Simulation summary

crystal  system  method  remark  result
Si (Fd-3m) with N on 3.12% of the Si sites (1.5×10²¹ cm⁻³)  periodic array of neutral dopants, at the undoped r2SCAN lattice, site symmetry 3m, no spin-orbit coupling  HSE06 on r2SCAN geometries  not checked against measurements; another form is close in energy, and other methods may prefer it; other states lie between the host-like edges  theoretical shift in bandgap energy from the undoped to the doped crystal (host-like band edges) 0.051 eV; theoretical bandgap from the top of the filled bands to the bottom of the empty bands in the doped cell, on the sampled k-mesh 0.620 eV
crystalline GaAs (F-43m) containing 6.25 Te_As impurities per hundred As sites (1.4×10²¹ cm⁻³)  periodic array of neutral dopants, at the undoped r2SCAN lattice, no spin-orbit coupling  DFT (r2SCAN)  the same calculation in HSE06 missed its lab check  theoretical shift in bandgap energy from the undoped to the doped crystal (host-like band edges) 0.065 eV
3C-SiC (F-43m) with N on 1.56% of the Si sites (7.6×10²⁰ cm⁻³)  periodic array of neutral dopants, at the undoped r2SCAN lattice, site symmetry 3m, no spin-orbit coupling  LAK on r2SCAN geometries  not checked against measurements; other states lie between the host-like edges  theoretical shift in bandgap energy from the undoped to the doped crystal (host-like band edges) 0.048 eV
β-Ga2O3 (C2/m) with Zr on 8.33% of the Ga sites (3.2×10²¹ cm⁻³)  periodic array of neutral dopants, site beside 6 O, at the undoped r2SCAN lattice, no spin-orbit coupling  HSE06 on r2SCAN geometries  this method missed its lab check  theoretical shift in bandgap energy from the undoped to the doped crystal (host-like band edges) 0.011 eV
InGaZnO4 (R3m) with Sr on 25% of the Zn sites (3.1×10²¹ cm⁻³)  crystal with Ga and Zn in separate layers, periodic array of neutral dopants, at the undoped r2SCAN lattice, no spin-orbit coupling  LAK on r2SCAN geometries  the same calculation in HSE06 missed its lab check  theoretical shift in bandgap energy from the undoped to the doped crystal (host-like band edges) 0.441 eV
Si3Ge (P-4m2) with C on 12.5% of the Ge sites (1.5×10²¹ cm⁻³)  ordered alloy, periodic array of neutral dopants, at the undoped r2SCAN lattice, no spin-orbit coupling  DFT (r2SCAN)  the same calculation in HSE06 missed its lab check  theoretical shift in bandgap energy from the undoped to the doped crystal (host-like band edges) 0.006 eV
heavily tantalum-doped β-Ga₂O₃ (C2/m) with dopants occupying 8.33% of the gallium sites (3.2×10²¹ atoms/cm³)  periodic array of neutral dopants, site beside 6 O, at the undoped r2SCAN lattice, no spin-orbit coupling  TASK on r2SCAN geometries  the same calculation in HSE06 missed its lab check; dopant states pin the Fermi level, so the carrier count is an estimate  theoretical shift in bandgap energy from the undoped to the doped crystal (host-like band edges) 0.138 eV
SiGe (F-43m) with C on 6.25% of the Si sites (1.5×10²¹ cm⁻³)  ordered alloy, periodic array of neutral dopants, at the undoped r2SCAN lattice, no spin-orbit coupling  HSE06 on r2SCAN geometries  this method missed its lab check; other states lie between the host-like edges  theoretical shift in bandgap energy from the undoped to the doped crystal (host-like band edges) 0.021 eV
InP (F-43m) with Be on 1.56% of the In sites (3.1×10²⁰ cm⁻³)  periodic array of neutral dopants, at the undoped r2SCAN+rVV10 lattice, no spin-orbit coupling  LAK on r2SCAN geometries  the same calculation in HSE06 missed its lab check  theoretical shift in bandgap energy from the undoped to the doped crystal (host-like band edges) -0.005 eV
crystalline GaAs (F-43m) containing 6.25 B_Ga impurities per hundred Ga sites (1.4×10²¹ cm⁻³)  periodic array of neutral dopants, at the undoped r2SCAN lattice, no spin-orbit coupling  HSE06 on r2SCAN geometries  this method missed its lab check  theoretical shift in bandgap energy from the undoped to the doped crystal (host-like band edges) -0.153 eV
Ge-substituted ZnO (P63mc, Zn-site dopant fraction 2.08%, dopant density 8.8×10²⁰ cm⁻³)  periodic array of neutral dopants, at the undoped r2SCAN lattice, no spin-orbit coupling  LAK on r2SCAN geometries  the same calculation in HSE06 missed its lab check  theoretical shift in bandgap energy from the undoped to the doped crystal (host-like band edges) -0.122 eV
niobium-doped R3m InGaZnO₄ with a dopant concentration of 1.4×10²¹ cm⁻³ (11.1% of the gallium sites)  crystal with Ga and Zn in separate layers, periodic array of neutral dopants, at the undoped r2SCAN lattice, site symmetry m, no spin-orbit coupling  HSE06 on r2SCAN geometries  this method missed its lab check; another form is close in energy, and other methods may prefer it  theoretical shift in bandgap energy from the undoped to the doped crystal (host-like band edges) -0.026 eV
F-43m SiGe containing 3.7×10²⁰ cm⁻³ of Sn_Si defects (1.56% of Si sites)  ordered alloy, periodic array of neutral dopants, at the undoped r2SCAN lattice, no spin-orbit coupling  DFT (r2SCAN)  the same calculation in HSE06 missed its lab check  theoretical shift in bandgap energy from the undoped to the doped crystal (host-like band edges) -0.017 eV
InP (F-43m) with Cd on 1.56% of the In sites (3.1×10²⁰ cm⁻³)  periodic array of neutral dopants, at the undoped r2SCAN+rVV10 lattice, no spin-orbit coupling  DFT (r2SCAN)  the same calculation in HSE06 missed its lab check  theoretical shift in bandgap energy from the undoped to the doped crystal (host-like band edges) -0.023 eV
Si₃Ge (P-4m2) doped with gallium to 7.5×10²⁰ cm⁻³ (2.08% of the silicon sites)  ordered alloy, periodic array of neutral dopants, site beside 2 Si and 2 Ge, at the undoped r2SCAN lattice, site symmetry mm2, no spin-orbit coupling  LAK on r2SCAN geometries  the same calculation in HSE06 missed its lab check; another form is close in energy, and other methods may prefer it  theoretical shift in bandgap energy from the undoped to the doped crystal (host-like band edges) -0.062 eV
phosphorus-doped 2H-WS₂ (P63/mmc) at a doping level of 7.7×10²⁰ atoms/cm³ (2.08% S-site substitution)  bulk layered crystal, periodic array of neutral dopants, at the undoped r2SCAN+rVV10 lattice, no spin-orbit coupling  r2SCAN on r2SCAN+rVV10 geometries  the same calculation in HSE06 missed its lab check  theoretical shift in bandgap energy from the undoped to the doped crystal (host-like band edges) -0.073 eV